Calculated properties

We ran r2SCAN + spin-orbit coupling on conduction-band electrons in BiSc(BO₃)₂ (space group R3̄) and found that its S at carrier concentration 1e+18 cm⁻³ and T = 300 K is -650 μV K⁻¹, its S at carrier concentration 1e+19 cm⁻³ and T = 300 K is -452 μV K⁻¹, its S at carrier concentration 1e+20 cm⁻³ and T = 300 K is -259 μV K⁻¹ and its S at carrier concentration 1e+21 cm⁻³ and T = 300 K is -100 μV K⁻¹.
We ran r2SCAN + spin-orbit coupling on holes in Cu2ZnSiSeS3 (space group Cm) and found that its S at carrier concentration 1e+18 cm⁻³ and T = 300 K is 569 μV K⁻¹, its S at carrier concentration 1e+19 cm⁻³ and T = 300 K is 374 μV K⁻¹, its S at carrier concentration 1e+20 cm⁻³ and T = 300 K is 196 μV K⁻¹ and its S at carrier concentration 1e+21 cm⁻³ and T = 300 K is 96 μV K⁻¹.
We ran HSE06 + spin-orbit coupling on conduction-band electrons in HfGe₂O₆ (space group C2/c) and found that its S at carrier concentration 1e+18 cm⁻³ and T = 300 K is -415 μV K⁻¹, its S at carrier concentration 1e+19 cm⁻³ and T = 300 K is -224 μV K⁻¹ and its S at carrier concentration 1e+20 cm⁻³ and T = 300 K is -76 μV K⁻¹.
We ran r2SCAN + spin-orbit coupling on hole carriers in Cu₃PSe₄ (copper selenophosphate) (space group I4̄2m) (remark: The undoped crystal's own electrons and holes change the coefficient by 10 μV/K or more up to 10¹⁸ per cm³ at 300 K, up to 10¹⁹ at 600 K and up to 10²⁰ at 900 K, and the second set's often at heavier doping and lower temperature too. Those values, of which some even have their sign reversed, hang on the gap, and on giving electrons and holes the same relaxation time. r2SCAN usually makes a gap too narrow. HSE06 gives these bands a gap of 0.89 eV) and found that its S at carrier concentration 1e+18 cm⁻³ and T = 300 K is 469 μV K⁻¹, its S at carrier concentration 1e+19 cm⁻³ and T = 300 K is 342 μV K⁻¹, its S at carrier concentration 1e+20 cm⁻³ and T = 300 K is 179 μV K⁻¹ and its S at carrier concentration 1e+21 cm⁻³ and T = 300 K is 66 μV K⁻¹.
When hole carriers in Ba₂TiO₄ (barium orthotitanate) (space group I4/mmm) is calculated with r2SCAN + spin-orbit coupling, the S at carrier concentration 1e+18 cm⁻³ and T = 300 K is 660 μV K⁻¹, the S at carrier concentration 1e+19 cm⁻³ and T = 300 K is 462 μV K⁻¹, the S at carrier concentration 1e+20 cm⁻³ and T = 300 K is 268 μV K⁻¹ and the S at carrier concentration 1e+21 cm⁻³ and T = 300 K is 106 μV K⁻¹.
When electrons in Ag2CdSnSe4 (space group I-42m) is calculated with r2SCAN + spin-orbit coupling (remark: The undoped crystal's own electrons and holes change the coefficient by 10 μV/K or more up to 10¹⁸ per cm³ at 600 K and up to 10¹⁹ at 900 K, and the second set's often at heavier doping and lower temperature too. Those values hang on the gap, and on giving electrons and holes the same relaxation time. r2SCAN usually makes a gap too narrow. HSE06 gives these bands a gap of 0.65 eV), the S at carrier concentration 1e+18 cm⁻³ and T = 300 K is -133 μV K⁻¹ and the S at carrier concentration 1e+19 cm⁻³ and T = 300 K is -52 μV K⁻¹.
When hole carriers in cooperite (platinum(II) sulfide) is calculated with HSE06 + spin-orbit coupling, the S at carrier concentration 1e+18 cm⁻³ and T = 300 K is 463 μV K⁻¹, the S at carrier concentration 1e+19 cm⁻³ and T = 300 K is 271 μV K⁻¹, the S at carrier concentration 1e+20 cm⁻³ and T = 300 K is 128 μV K⁻¹ and the S at carrier concentration 1e+21 cm⁻³ and T = 300 K is 72 μV K⁻¹.
We ran HSE06 + spin-orbit coupling on holes in BaY2PdO5 (space group P4/mbm) and found that its S at carrier concentration 1e+18 cm⁻³ and T = 300 K is 688 μV K⁻¹, its S at carrier concentration 1e+19 cm⁻³ and T = 300 K is 491 μV K⁻¹, its S at carrier concentration 1e+20 cm⁻³ and T = 300 K is 306 μV K⁻¹ and its S at carrier concentration 1e+21 cm⁻³ and T = 300 K is 164 μV K⁻¹.
When holes in CaMgGe (space group Pnma) is calculated with HSE06 + spin-orbit coupling, the S at carrier concentration 1e+18 cm⁻³ and T = 300 K is 336 μV K⁻¹, the S at carrier concentration 1e+19 cm⁻³ and T = 300 K is 162 μV K⁻¹, the S at carrier concentration 1e+20 cm⁻³ and T = 300 K is 72 μV K⁻¹ and the S at carrier concentration 1e+21 cm⁻³ and T = 300 K is 37 μV K⁻¹.
When hole carriers in C₆H₈O₄Zn (space group P1̄) is calculated with r2SCAN + spin-orbit coupling (remark: The holes are so heavy that they may hop rather than move in bands, which the calculation assumes), the S at carrier concentration 1e+18 cm⁻³ and T = 300 K is 670 μV K⁻¹, the S at carrier concentration 1e+19 cm⁻³ and T = 300 K is 472 μV K⁻¹, the S at carrier concentration 1e+20 cm⁻³ and T = 300 K is 276 μV K⁻¹ and the S at carrier concentration 1e+21 cm⁻³ and T = 300 K is 100 μV K⁻¹.
We ran r2SCAN + spin-orbit coupling on conduction-band electrons in AgBS₂ (space group I4̄2d) and found that its S at carrier concentration 1e+18 cm⁻³ and T = 300 K is -369 μV K⁻¹, its S at carrier concentration 1e+19 cm⁻³ and T = 300 K is -182 μV K⁻¹ and its S at carrier concentration 1e+20 cm⁻³ and T = 300 K is -55 μV K⁻¹.
We ran r2SCAN + spin-orbit coupling on holes in MgHg2S3 (space group Imm2) (remark: The undoped crystal's own electrons and holes change the coefficient by 10 μV/K or more up to 10¹⁸ per cm³ at 900 K, and the second set's often at heavier doping and lower temperature too. Those values hang on the gap, and on giving electrons and holes the same relaxation time. r2SCAN usually makes a gap too narrow. HSE06 gives these bands a gap of 1.53 eV) and found that its S at carrier concentration 1e+18 cm⁻³ and T = 300 K is 523 μV K⁻¹, its S at carrier concentration 1e+19 cm⁻³ and T = 300 K is 328 μV K⁻¹, its S at carrier concentration 1e+20 cm⁻³ and T = 300 K is 162 μV K⁻¹ and its S at carrier concentration 1e+21 cm⁻³ and T = 300 K is 66 μV K⁻¹.
We ran HSE06 + spin-orbit coupling on hole carriers in CdInPSe (space group R3m) and found that its S at carrier concentration 1e+18 cm⁻³ and T = 300 K is 454 μV K⁻¹, its S at carrier concentration 1e+19 cm⁻³ and T = 300 K is 270 μV K⁻¹, its S at carrier concentration 1e+20 cm⁻³ and T = 300 K is 128 μV K⁻¹ and its S at carrier concentration 1e+21 cm⁻³ and T = 300 K is 51 μV K⁻¹.
When conduction-band electrons in NaBaPdH₃ (space group P6₃/mmc) is calculated with r2SCAN + spin-orbit coupling, the S at carrier concentration 1e+18 cm⁻³ and T = 300 K is -610 μV K⁻¹, the S at carrier concentration 1e+19 cm⁻³ and T = 300 K is -412 μV K⁻¹, the S at carrier concentration 1e+20 cm⁻³ and T = 300 K is -224 μV K⁻¹ and the S at carrier concentration 1e+21 cm⁻³ and T = 300 K is -89 μV K⁻¹.
When conduction-band electrons in YAgSn₂Se₄ (space group P2/m) is calculated with HSE06 + spin-orbit coupling, the S at carrier concentration 1e+18 cm⁻³ and T = 300 K is -402 μV K⁻¹, the S at carrier concentration 1e+19 cm⁻³ and T = 300 K is -230 μV K⁻¹, the S at carrier concentration 1e+20 cm⁻³ and T = 300 K is -121 μV K⁻¹ and the S at carrier concentration 1e+21 cm⁻³ and T = 300 K is -54 μV K⁻¹.
We ran HSE06 + spin-orbit coupling on hole carriers in CaMg₂SbAs (space group P3m1) and found that its S at carrier concentration 1e+18 cm⁻³ and T = 300 K is 399 μV K⁻¹, its S at carrier concentration 1e+19 cm⁻³ and T = 300 K is 219 μV K⁻¹, its S at carrier concentration 1e+20 cm⁻³ and T = 300 K is 93 μV K⁻¹ and its S at carrier concentration 1e+21 cm⁻³ and T = 300 K is 25 μV K⁻¹.
When hole carriers in Ba₂NdNbO₆ (barium neodymium niobate) (space group Fm3̄m) is calculated with r2SCAN + spin-orbit coupling, the S at carrier concentration 1e+18 cm⁻³ and T = 300 K is 762 μV K⁻¹, the S at carrier concentration 1e+19 cm⁻³ and T = 300 K is 564 μV K⁻¹, the S at carrier concentration 1e+20 cm⁻³ and T = 300 K is 367 μV K⁻¹ and the S at carrier concentration 1e+21 cm⁻³ and T = 300 K is 181 μV K⁻¹.
When conduction-band electrons in Sr₆Se₅ (space group C2/m) is calculated with HSE06 + spin-orbit coupling, the S at carrier concentration 1e+18 cm⁻³ and T = 300 K is -523 μV K⁻¹, the S at carrier concentration 1e+19 cm⁻³ and T = 300 K is -326 μV K⁻¹, the S at carrier concentration 1e+20 cm⁻³ and T = 300 K is -146 μV K⁻¹ and the S at carrier concentration 1e+21 cm⁻³ and T = 300 K is -30 μV K⁻¹.
We ran HSE06 + spin-orbit coupling on conduction-band electrons in BaAl₂Te₂Se₂ (space group Cccm) and found that its S at carrier concentration 1e+18 cm⁻³ and T = 300 K is -383 μV K⁻¹, its S at carrier concentration 1e+19 cm⁻³ and T = 300 K is -194 μV K⁻¹, its S at carrier concentration 1e+20 cm⁻³ and T = 300 K is -61 μV K⁻¹ and its S at carrier concentration 1e+21 cm⁻³ and T = 300 K is -38 μV K⁻¹.
When conduction-band electrons in LiBiPd₂O₄ (space group P4/nmm) is calculated with HSE06 + spin-orbit coupling, the S at carrier concentration 1e+18 cm⁻³ and T = 300 K is -466 μV K⁻¹, the S at carrier concentration 1e+19 cm⁻³ and T = 300 K is -271 μV K⁻¹, the S at carrier concentration 1e+20 cm⁻³ and T = 300 K is -105 μV K⁻¹ and the S at carrier concentration 1e+21 cm⁻³ and T = 300 K is -30 μV K⁻¹.
When holes in SrO2 (space group I4/mmm) is calculated with HSE06 + spin-orbit coupling, the S at carrier concentration 1e+18 cm⁻³ and T = 300 K is 702 μV K⁻¹, the S at carrier concentration 1e+19 cm⁻³ and T = 300 K is 504 μV K⁻¹, the S at carrier concentration 1e+20 cm⁻³ and T = 300 K is 309 μV K⁻¹ and the S at carrier concentration 1e+21 cm⁻³ and T = 300 K is 136 μV K⁻¹.
We ran HSE06 + spin-orbit coupling on electrons in Ag5(PO4)Se (space group P4/nmm) and found that its S at carrier concentration 1e+18 cm⁻³ and T = 300 K is -346 μV K⁻¹, its S at carrier concentration 1e+19 cm⁻³ and T = 300 K is -163 μV K⁻¹ and its S at carrier concentration 1e+20 cm⁻³ and T = 300 K is -48 μV K⁻¹.
We ran HSE06 + spin-orbit coupling on hole carriers in CaLa₂Ta₂N₆ (space group I4/mmm) and found that its S at carrier concentration 1e+18 cm⁻³ and T = 300 K is 515 μV K⁻¹, its S at carrier concentration 1e+19 cm⁻³ and T = 300 K is 317 μV K⁻¹, its S at carrier concentration 1e+20 cm⁻³ and T = 300 K is 123 μV K⁻¹ and its S at carrier concentration 1e+21 cm⁻³ and T = 300 K is 34 μV K⁻¹.
We ran HSE06 + spin-orbit coupling on conduction-band electrons in pseudowollastonite-type barium germanate (space group C2/c) and found that its S at carrier concentration 1e+18 cm⁻³ and T = 300 K is -391 μV K⁻¹, its S at carrier concentration 1e+19 cm⁻³ and T = 300 K is -201 μV K⁻¹ and its S at carrier concentration 1e+20 cm⁻³ and T = 300 K is -63 μV K⁻¹.
We ran r2SCAN + spin-orbit coupling on hole carriers in cubic K₂LiAlF₆ (space group Fm3̄m) and found that its S at carrier concentration 1e+18 cm⁻³ and T = 300 K is 816 μV K⁻¹, its S at carrier concentration 1e+19 cm⁻³ and T = 300 K is 618 μV K⁻¹, its S at carrier concentration 1e+20 cm⁻³ and T = 300 K is 420 μV K⁻¹ and its S at carrier concentration 1e+21 cm⁻³ and T = 300 K is 224 μV K⁻¹.
When hole carriers in Cd₃Te₂S (space group P3m1) is calculated with r2SCAN + spin-orbit coupling (remark: The undoped crystal's own electrons and holes change the coefficient by 10 μV/K or more up to 10¹⁸ per cm³ at 600 K and up to 10¹⁹ at 900 K, and the second set's often at heavier doping and lower temperature too. Those values, of which some even have their sign reversed, hang on the gap, and on giving electrons and holes the same relaxation time. r2SCAN usually makes a gap too narrow. HSE06 gives these bands a gap of 0.70 eV), the S at carrier concentration 1e+18 cm⁻³ and T = 300 K is 391 μV K⁻¹, the S at carrier concentration 1e+19 cm⁻³ and T = 300 K is 205 μV K⁻¹, the S at carrier concentration 1e+20 cm⁻³ and T = 300 K is 59 μV K⁻¹ and the S at carrier concentration 1e+21 cm⁻³ and T = 300 K is 36 μV K⁻¹.
When electrons in Ba2ZnF6 (space group Cmce) is calculated with HSE06 + spin-orbit coupling, the S at carrier concentration 1e+18 cm⁻³ and T = 300 K is -423 μV K⁻¹, the S at carrier concentration 1e+19 cm⁻³ and T = 300 K is -231 μV K⁻¹ and the S at carrier concentration 1e+20 cm⁻³ and T = 300 K is -79 μV K⁻¹.
We ran r2SCAN + spin-orbit coupling on conduction-band electrons in orthorhombic silicon disulfide and found that its S at carrier concentration 1e+18 cm⁻³ and T = 300 K is -544 μV K⁻¹, its S at carrier concentration 1e+19 cm⁻³ and T = 300 K is -347 μV K⁻¹, its S at carrier concentration 1e+20 cm⁻³ and T = 300 K is -161 μV K⁻¹ and its S at carrier concentration 1e+21 cm⁻³ and T = 300 K is -39 μV K⁻¹.
When conduction-band electrons in CsAg(NO₃)₂ (space group C2/m) is calculated with HSE06 + spin-orbit coupling, the S at carrier concentration 1e+18 cm⁻³ and T = 300 K is -698 μV K⁻¹, the S at carrier concentration 1e+19 cm⁻³ and T = 300 K is -500 μV K⁻¹, the S at carrier concentration 1e+20 cm⁻³ and T = 300 K is -302 μV K⁻¹ and the S at carrier concentration 1e+21 cm⁻³ and T = 300 K is -112 μV K⁻¹.
We ran r2SCAN + spin-orbit coupling on holes in C18H6Mg3O12 (space group R-3) (remark: The holes are so heavy that they may hop rather than move in bands, which the calculation assumes) and found that its S at carrier concentration 1e+18 cm⁻³ and T = 300 K is 762 μV K⁻¹, its S at carrier concentration 1e+19 cm⁻³ and T = 300 K is 563 μV K⁻¹, its S at carrier concentration 1e+20 cm⁻³ and T = 300 K is 365 μV K⁻¹ and its S at carrier concentration 1e+21 cm⁻³ and T = 300 K is 171 μV K⁻¹.
We ran r2SCAN + spin-orbit coupling on hole carriers in PtSe₂ (platinum diselenide) (space group R3̄m) (remark: The undoped crystal's own electrons and holes change the coefficient by 10 μV/K or more up to 10¹⁹ per cm³ at 600 K and up to 10²⁰ at 900 K, and the second set's often at heavier doping and lower temperature too. Those values, of which some even have their sign reversed, hang on the gap, and on giving electrons and holes the same relaxation time. r2SCAN usually makes a gap too narrow. HSE06 gives these bands a gap of 0.76 eV) and found that its S at carrier concentration 1e+18 cm⁻³ and T = 300 K is 592 μV K⁻¹, its S at carrier concentration 1e+19 cm⁻³ and T = 300 K is 394 μV K⁻¹, its S at carrier concentration 1e+20 cm⁻³ and T = 300 K is 199 μV K⁻¹ and its S at carrier concentration 1e+21 cm⁻³ and T = 300 K is 54 μV K⁻¹.
When hole carriers in antiperovskite Ho₃AlC is calculated with r2SCAN + spin-orbit coupling (remark: The undoped crystal's own electrons and holes change the coefficient by 10 μV/K or more up to 10²⁰ per cm³ at 300 K, up to 10²¹ at 600 K and up to 10²¹ at 900 K, and the second set's often at heavier doping and lower temperature too. Those values, of which some even have their sign reversed, hang on the overlap, and on giving electrons and holes the same relaxation time. r2SCAN can close a real gap. In the DFT code and without spin-orbit coupling, HSE06 gives these bands no gap), the S at carrier concentration 1e+18 cm⁻³ and T = 300 K is -32 μV K⁻¹, the S at carrier concentration 1e+19 cm⁻³ and T = 300 K is -29 μV K⁻¹, the S at carrier concentration 1e+20 cm⁻³ and T = 300 K is -5 μV K⁻¹ and the S at carrier concentration 1e+21 cm⁻³ and T = 300 K is 50 μV K⁻¹.